Simulation summary

With MACE-MPA-0 (machine-learned potential), we obtain for Nb₂TiCN₂ [I4/mmm, no. 139] a ΔE_f of -1.02 eV per atom.

Calculations on BiLi₆Sb [C2/m, no. 12] with SevenNet-l3i5 (machine-learned potential) yield a ΔE_f of -0.57 eV per atom.